Computed values

crystal  theory  remark  Cahill-Watson-Pohl minimum thermal conductivity at room temperature [W/mK]  high-temperature minimum thermal conductivity (Cahill model) [W/mK]  longitudinal wave velocity [km/s]  transverse sound speed c$_T$ [km/s]
Al-Hf-Si-La-O-N glass (cation ratio Al:Hf:Si:La = 70:13:9:8, N/(N+O) = 0.07)  r2SCAN+rVV10  a learned potential made the glass  1.2  1.4  6.32  3.51